First-principles data

| compound | theory | remark | result |
|---|---|---|---|
| amorphous 35.7In₂O₃-57.1SnO₂-7.1Ga₂O₃ (mol%) | r²SCAN | a learned potential made the glass | low-frequency dielectric constant 15.3 |
| a-Ge₂₆Te₃₈S₁₈Se₁₈ | r²SCAN | a learned potential made the glass | low-frequency dielectric constant 13.1 |
| a-Si₀.₅₁Y₀.₁₉B₀.₁₈Al₀.₁₂O₁.₃₂N₀.₂₉ | r2SCAN+rVV10 | a learned potential made the glass | density 3.098 g/cc; elastic modulus 97.6 GPa; average cation coordination 4.25; average bond length d_avg 1.820 Å; formation energy E_f -2.73 eV per atom |
| a-As₂₁Se₇₉ | r2SCAN+rVV10 | a learned potential made the glass | density 4.270 g/cc; elastic modulus 12.9 GPa; ⟨CN⟩ 2.20; average bond length d_avg 2.396 Å; formation energy E_f 0.0300 eV per atom |
| amorphous 54.1ZnO-17.6In₂O₃-28.2SnO₂ (mol%) | r2SCAN+rVV10 | a learned potential made the glass | density 6.429 g/cc; elastic modulus 115 GPa; average cation coordination 5.13; average bond length d_avg 2.080 Å; formation energy E_f -1.70 eV per atom |
| a-La₀.₆₇Si₀.₂₂Mg₀.₁₁O₁.₀₉₃N₀.₃₀₈ | r²SCAN | a learned potential made the glass | low-frequency dielectric constant 20.8 |
| amorphous Hf43Al38La19 oxide | r²SCAN | a learned potential made the glass | low-frequency dielectric constant 15.5 |
| amorphous Si78Zr12Y10 oxide | r²SCAN | a learned potential made the glass | low-frequency dielectric constant 6.15 |
| amorphous 95.3HfO₂–4.7Ta₂O₅ (mol%) | r²SCAN | a learned potential made the glass | low-frequency dielectric constant 19.7 |
| amorphous Si86P14 oxide | r2SCAN+rVV10 | a learned potential made the glass | density 2.208 g/cc; elastic modulus 60.3 GPa; average cation coordination 4.03; average bond length d_avg 1.611 Å; formation energy E_f -2.85 eV per atom |
| amorphous Si86La14 oxynitride with 6% N | r2SCAN with HSE06's shift | a learned potential made the glass | index of refraction at 633 nm 1.591 |
| amorphous 65Al₂O₃–35B₂O₃ (mol%) | r2SCAN+rVV10 | a learned potential made the glass | density 2.808 g/cc; elastic modulus 121 GPa; average cation coordination 4.12; average bond length d_avg 1.702 Å; formation energy E_f -2.96 eV per atom |